DFT results

| compound | case | method | remark | result |
|---|---|---|---|---|
| amorphous GaZnO_x (Ga/Zn = 1/5) | O atom (neighbours Zn at 1.95 Å (which has 3 O), Zn at 1.96 Å (4 O), Zn at 2.10 Å (4 O), Zn at 2.17 Å (5 O); 2.36 Å from the defect) at an O vacancy (charge +1; the missing O was bonded to 1 Ga and 2 Zn; nearest metals Zn at 1.5 Å, Zn at 1.8 Å, Ga at 2.9 Å, Zn at 3.0 Å and Zn at 3.5 Å) | LAK on r2SCAN geometries | a learned potential made the glass; it may ionize in a larger cell; this form is never the stable one in HSE06 | site-projected s spin magnetisation (PAW sphere) 0.007 electrons; p-orbital spin population in the atom's PAW sphere 0.062 electrons |
| amorphous InGaZnO4 (cooled at 3 K/ps) | O atom (bonded to 1 In, 1 Ga and 1 Zn; 3.93 Å from the defect) at an O vacancy (charge 0; the missing O was bonded to 2 In and 1 Zn; nearest metals In at 1.8 Å, In at 1.9 Å, Zn at 2.0 Å, Ga at 3.0 Å and Zn at 3.4 Å) | DFT-r2SCAN | not checked against measurements; a learned potential made the glass; with the core hole its sign may differ | initial-state O 1s core-level binding energy shift relative to the O average in the defect-free film -0.51 eV; initial-state O 1s core-level binding energy shift relative to the same atom in the defect-free structure -0.18 eV |